Formula & Space group & System & Functional & Remark & Result \\
\hline
clean β-Si$_3$N$_4$(0001) slab & - & C atom (in C6H18N3Ti; bonded to 3 H and N; one of 6 alike) of reacted Ti(NMe2)4 (split into C6H18N3Ti (on N and Si) and C2H6N (on Si)), adsorption density 0.67 nm⁻² & PBEsol ΔSCF on r²SCAN+rVV10 geometries & its lab check passed, but had no case like this; the surface is metastable, as it has a lower form; other products may be lower & C 1s core ionization energy (relative to the vacuum level of the surface with no adsorbate, calibrated using one experimental peak) 291.07 eV \\
intergranular diffusion of titanium along the Σ3(112)[1$\bar{1}$0] symmetrical tilt boundary of bcc tungsten & - & - & r²SCAN & this method missed its lab check & relative energy of substitutional Ti, referenced to the most stable Ti state there 0.00 eV; ΔE(Ti_W–V_W) vs. the lowest-energy Ti configuration there 3.06 eV \\
alpha-aluminium oxide & R$\bar{3}$c, No. 167 & C interstitial defect (C$_{\mathrm{i}}$), charge state -2, free-carrier scattering neglected, defect concentration 1 × 10²⁰ cm⁻³, directionally averaged & PBEsol (partly with r²SCAN force constants) + T-matrix and Boltzmann transport & the same calculation in r2SCAN missed its lab check on dopants that give free carriers; the defect's scattering is probably a little low & lattice thermal conductivity reduction at 300 K 30 %; increase in thermal resistivity at 300 K 12 m K/kW \\
zinc-blende SiGe & - & Cr at the Si position (Cr$_{\mathrm{Si}}$), an ordered alloy, charge -1, spin 3/2, about C3v symmetry, nucleus: Ge with 3 Si at 2.37 to 2.40 Å and 1 Cr at 2.46 Å, 2.46 Å from the atom with the most spin, mean of 3 alike & HSE06 & may be spin-contaminated; the isotropic part lacks core polarization & ⁷³Ge A-tensor principal component with the smallest absolute value 27.7 MHz; germanium-73 hyperfine tensor eigenvalue with the middle absolute value 27.7 MHz; ⁷³Ge principal hyperfine coupling constant (largest in magnitude) 35.5 MHz \\
bare hexagonal La2O3(0001) & - & C atom (bonded to 3 H and C) of intact adsorbed acetic acid, coverage 0.83 per nm² & r²SCAN ΔSCF on r²SCAN+rVV10 geometries & its lab check passed, but had no case like this; at best metastable, as a reacted form is lower; a little less sure, as it converged slowly & C 1s core ionization energy (relative to the vacuum level of the surface with no adsorbate, calibrated using one experimental peak) 289.32 eV \\
O₂Si≡Si• centre near the SiO$_2$/Si(110) interface & - & 1.4 Å into the amorphous SiO2 from interface 1, total charge 0, reaction: Si-H + HCl → Si-Cl + H2 & r²SCAN + harmonic transition-state theory & one path at one site in one model; only H's modes are counted; no tunnelling; not checked against measurements & hydrogen/deuterium rate ratio of the forward reaction at 125 °C 2.0; hydrogen/deuterium rate ratio of the forward reaction at 400 °C 1.7 \\
amorphous 1:3:2 indium-gallium-zinc oxide & - & O atom (bonded to 2 Ga and 1 Zn; 3.08 Å from the defect) at an O vacancy (charge 0; the missing O was bonded to 2 In and 2 Zn; nearest metals Zn at 1.4 Å, In at 1.8 Å, Zn at 2.3 Å, In at 3.1 Å and Zn at 3.2 Å) & r²SCAN & such values missed their lab check; a learned potential made the glass & ¹⁷O QCC (C_Q) 5.32 MHz; EFG asymmetry parameter η 0.33 \\
h-boron nitride & - & O–Si defect pair (O$_{\mathrm{N}}$–Si$_{\mathrm{B}}$), at the measured lattice, charge -1, spin 1/2, about C1 symmetry, nucleus: N with 3 B at 1.42 to 1.52 Å, 3.12 Å from the atom with the most spin & DD-PBE0 on HSE06 geometries & this charge is never the stable one & isotropic part of the nitrogen-14 hyperfine tensor 9.70 MHz; axial part b of the ¹⁴N hyperfine interaction (A∥ = a$_{iso}$ + 2b) 1.29 MHz; ¹⁴N nuclear quadrupole coupling constant -0.64 MHz; atomic spin population (Voronoi partitioning) 0.028 electrons \\
Si–Si cleavage step in silicon wet etching by aqueous OH⁻ with N(CH$_3$)$_4$⁺ (cluster model SiH$_2$F-SiH$_3$) & - & associative reaction path, 1 M etchant as a preformed complex, 3 added explicit waters & B3LYP-D4/C-PCM & this method missed its lab check; rough, as its top isn't a saddle & Gibbs free energy at 25 °C of the upper point relative to the lower point (points taken from the ωB97M-V barrier) 27.7 kJ/mol \\
monoclinic HfO$_2$ (100) twin boundary, Si on Hf site & - & q = 0, 1 solute atom per 1.10 nm² & HSE06 & not checked against measurements & energy change on moving the solute from a substitutional site in bulk HfO$_2$ to the most stable segregation site -0.06 eV \\
OH-terminated α-cristobalite SiO$_2$(101) with 4.9 single Si-OH groups per nm² & - & band of the Mg-O stretch of OH2 bonded to Mg (one mode per cell) at the reacting site before the step Mg-O-H* + HfCl4 → Mg-O-HfCl3* + HCl (earlier: MgCp2 binds at O-H and loses Cp as CpH, then H2O replaces the grafted group's Cp with OH, releasing CpH), 1.6 nm² per periodic cell & r²SCAN+rVV10 & other bonds also changed, which the equation doesn't show & mean bond distance of the stretching bonds 1.992 Å; axial component of the bond's Cartesian interatomic force constant 6.4 eV/Å² \\
amorphous GaZnO_x (Ga/Zn = 2/1) & - & O atom (of those within 4 Å) whose 1s level changes most at an O vacancy holding two H (charge 0) & r²SCAN & such values missed their lab check; a learned potential made the glass & ¹⁷O NMR quadrupolar coupling magnitude abs(C_Q), averaged over 8 sites 3.91 MHz; 8-site minimum of the magnitude of C_Q = eQV_zz/h for O-17 2.17 MHz; upper end of the range of ¹⁷O C_Q magnitudes across 8 sites 6.18 MHz; spread (1 s.d.) in the absolute value of the nuclear quadrupole coupling constant C_Q of ¹⁷O among 8 sites 1.55 MHz \\
TiSi2 & P6222 & C40 structure, in tension along [0001], other stresses relaxed & RPBE & - & Cauchy stress at 1% tensile strain 3.53 GPa; Cauchy stress at 2.5% tensile strain 8.42 GPa; Cauchy stress at 5% tensile strain 15.4 GPa; Cauchy stress at 7.5% tensile strain 21.0 GPa; Cauchy stress at 10% tensile strain 25.3 GPa \\
aqueous H$_3$PO$_4$ + TaO(OH)$_2$-OTaO(OH)$_2$ (Ta$_2$O$_5$ cluster model), fourth transition state of Ta-O bond cleavage & - & 4 further explicit waters, etchant at 1 mol/L, a path on which the metal first binds the new group; at this point: Ta-O breaks & ωB97M-V/SMD//B3LYP-D4 & - & Wiberg bond index (WBI) for the Ta-O bond to the departing group 0.05; partial charge on the central Ta from IAO population analysis 1.94 e; intrinsic atomic orbital (IAO) charge of the departing oxygen -0.81 e \\
amorphous 2:3:1 indium-gallium-zinc oxide & - & O atom (bonded to 3 Ga at 1.90 to 1.94 Å), quenched, defect-free, sample ID 8 & r²SCAN with semicore states & such values missed their lab check; a learned potential made the glass & ¹⁷O QCC (C_Q) 4.84 MHz \\
surface reaction MoBr$_4$_ad → MoBr$_3$_ad + Br_ad on Si-terminated Mo$_3$Si(110) in the presence of 14.8 coadsorbed H per nm² & - & slab cell with a surface area of 1.35 nm² & harmonic transition-state theory on rev-vdW-DF2 & this method missed its lab check on clean surfaces' barriers; the layer rearranges into a higher form than its reference, and a lower one may exist; an adsorbed state may be short-lived; may be too fast, as any rise to the separated fragments isn't counted & log10(k$_1$/s⁻¹), forward step, T = 200 °C 9.3; log10(k$_1$/s⁻¹), forward step, T = 300 °C 9.9; log10(k$_1$/s⁻¹), forward step, T = 400 °C 10.3 \\